First-principles data

We ran r2SCAN+U on CoO2 [Cmcm] and found that its ρ is 4.80 g/cc and its formation energy with respect to competing phases is 351 meV/atom. We ran DFT-r2SCAN on Tm5Re2O12 [C2/m] (remark: 4f moments left out; the magnetic order is undecided) and found that its magnetic moment is 0.05 μB per atom. When AgFeCl3 [Cc] (element: Fe) is calculated with r2SCAN+U (U by linear response), the r2SCAN+U band gap (own U, no V) is 3.67 eV. We ran DFT-r2SCAN on Cs2P4S11 [C2] and found that its magnetic moment is 0.00 μB per atom. We ran DFT-PBE on Sr2MnPdSi [Cmcm] and found that its highest magnetic moment on any atom is 3.08 μB, its saturation magnetization is 0.00 T, its spin polarization ratio at the Fermi energy (absolute value) is 0.0 % and its E(lowest non-FM order) − E(FM) is -113 meV per magnetic atom. We ran r2SCAN+rVV10 on ScHSe [P-6m2] and found that its ρ is 5.03 g/cc, its formation energy with respect to competing phases is -74 meV/atom and its cohesive energy per atom is 4.54 eV per atom. We ran r2SCAN+rVV10 on K4Mn2SnAs4 [I-42m] and found that its magnetic moment is 0.00 μB per atom. When VWC2 [P3m1] is calculated with DFT-r2SCAN (remark: the magnetic order is undecided), the magnetic moment is 0.05 μB per atom. When Li2LuScO4 [I-4m2] is calculated with DFT-r2SCAN, the ρ is 5.63 g/cc, the formation energy with respect to competing phases is 15 meV/atom and the cohesive energy per atom is 6.06 eV per atom. When NaMgZr2F11 [Cm] is calculated with DFT-r2SCAN, the enthalpy of formation is -3.89 eV per atom. When ScPd4In3 [P4/mmm] (no spin) is calculated with DFT-PBE, the ρ is 9.42 g/cc, the cohesive energy per atom is 3.89 eV per atom and the total density of states (TDOS) at EF is 0.46 per eV per atom. When TaVO4 [P2_1/c] is calculated with r2SCAN+rVV10, the enthalpy of formation is -2.98 eV per atom. When KMnF3 [I4/mcm] is calculated with r2SCAN+rVV10, the maximum altermagnetic splitting ΔE_max is 0.00 eV, the avg. altermagnetic splitting ΔE_avg is 0.001 eV and the E(lowest non-altermagnetic order) − E(lowest altermagnetic order) is 15.6 meV per magnetic atom. When Li2Cr5O7 [P-1] is calculated with r2SCAN+U, the average volume per atom is 9.6 Å3/atom. When DyRhTe [F-43m] is calculated with DFT-r2SCAN, the average volume per atom is 22.8 Å3/atom. We ran DFT-r2SCAN on AgBiNi2O5 [Pmc21] and found that its enthalpy of formation is -0.78 eV per atom.